First-principles data

## the second transition state in the aqueous cleavage of the Sn-O bond of Sn(OH)3-OZn(OH)(H2O)2 (a cluster model of an oxide of In, Ga, Zn or Sn, such as IGZO or ITO) by HF, 3 further explicit waters, etchant at 1 mol/L, a path on which the metal first binds the new group; at this point: 2 H transfers
B3LYP-D4/C-PCM results
Sn–O(leaving group) distance: 2.313 Å
modulus of the imaginary frequency ω$_i$: 634 cm^-1

## clean (111) surface of rhodium, intact adsorbed EtCOOH, coverage 1.01 per nm²
r2SCAN on r2SCAN+rVV10 geometries results
work function of the adsorbate-covered surface: 4.15 eV

## amorphous InGaZnO4, O atom (bonded to 1 In, 1 Ga and 1 Zn; 2.55 Å from the defect) at interstitial H (charge -1; as H on metal; nearest metals Zn at 1.6 Å, Ga at 1.9 Å, Zn at 2.7 Å, Zn at 3.0 Å and Zn at 3.6 Å)
r2SCAN results
remark: not checked against measurements; a learned potential made the glass; usually not the lowest form at this charge; without the cell's charged background, about 0.2 eV higher per unit of positive charge; with the core hole its sign may differ
O 1s binding energy shift without final-state effects, relative to the O average in the defect-free film: -0.25 eV
O 1s binding energy shift without final-state effects, relative to the same atom in the absence of the defect: -0.25 eV

## wurtzite Al$_{0.67}$Sc$_{0.33}$N co-doped with Mg on 4.17% of cation sites and O on 4.17% of anion sites, stress-free, one quasi-random Al30Sc16Mg2N46O2 cell, single domain
HSE06 results
remark: not checked against measurements
stiffness matrix element C11: 307 GPa
stiffness matrix element C12: 150 GPa
stiffness matrix element C13: 133 GPa
stiffness matrix element C33: 184 GPa
stiffness matrix element C44: 106 GPa

## LiYCu$_2$P$_2$ (lithium yttrium copper phosphide) [P$\bar{3}$m1], r2SCAN structure
r2SCAN+SOC + Boltzmann transport with a constant mean free path results
remark: the same calculation in r2SCAN missed its lab check
normal Hall coefficient at 295 K (low field along a, negative for n-type conduction): -40.1 ×10⁻¹⁰ m³/C
ordinary weak-field Hall coefficient at 295 K with the field along the c axis (negative for electron-like carriers): 26.6 ×10⁻¹⁰ m³/C
low-field ordinary Hall constant at 295 K, averaged over field directions (positive if hole-like): -17.8 ×10⁻¹⁰ m³/C

## a Si dangling bond (backed by two C and one N) near the interface of nitrided SiO2 on 4H-SiC(11-20), 0.6 Å into the 4H-SiC from interface 1, total charge 0, reaction: Si• + HF → Si-F + H
HSE06 results
remark: one path at one site in one model; not checked against measurements
activation barrier in the forward direction: 0.84 eV

## polar orthorhombic (Pca21) ZrO2 with Al on 3.12% of the cation sites, Gd on 3.12% of the cation sites and compensating vacancies on 1.56% of the O sites, stress-free, one quasi-random Zr30AlGdO63 cell, single domain, axis 1 the long one and 3 along the polarization as counted from fluorite
PBEsol results
remark: not checked against measurements
33 component of the piezoelectric stress tensor e: -1.59 C/m2
31 component of the piezoelectric stress tensor e: -1.56 C/m2
32 component of the piezoelectric stress tensor e: -1.70 C/m2
15 component of the piezoelectric stress tensor e: -0.19 C/m2
24 component of the piezoelectric stress tensor e: 0.86 C/m2

## m-HfO$_2$, W$_{i}$, charge -3, spin 1/2, about C1 symmetry, nucleus: O with 4 Hf at 2.11 to 2.26 Å, 3.64 Å from the atom with the most spin
HSE06 results
remark: this charge is never the stable one
¹⁷O isotropic hyperfine coupling constant: -10.3 MHz
A$_{dip}$(¹⁷O) (A∥ = A$_{iso}$ + 2A_dip): -2.75 MHz
nuclear quadrupole coupling constant of ¹⁷O: -1.04 MHz
asymmetry of the EFG tensor: 0.32
local spin population from Voronoi analysis: 0.046 electrons
site-projected net spin of s character (PAW sphere): 0.001 electrons